Simulation summary

Q: What does PBE+D3(BJ) give for Mo₂S₃Se (space group Pmn2₁) (biaxially strained by +1.5% in the (010) plane)?
A: The volume is 18.4 Å3/atom.

Q: What does PBEsol give for Ni₂Co₂SiGe₃ (space group Pm)?
A: The volume is 12.6 Å3/atom.